Calculated properties

Crystal; Symmetry; System; Method; Remark; Result
Co₆WTa; #187; +2% (101̄0) biaxial strain, out-of-plane dimension fixed; PBE; -; "average nearest-neighbor distance 2.510 angstrom; minimum distance from Ta to its nearest neighbors 2.577 angstrom; maximum distance from Ta to its first-shell neighbors 2.626 angstrom"
La₂O₂In₂Se₃S; -; two-dimensional (2D) nanosheet; PBE; doubtful; work function Φ 6.1 eV
TaHfC₂; #123; -; LAK; -; heat of formation -0.9 eV/atom
MoNbN₂; #187; at a pressure of 7.5 GPa; PBEsol; without LO-TO splitting; maximum zone-center phonon frequency (no LO-TO splitting) 606 cm-1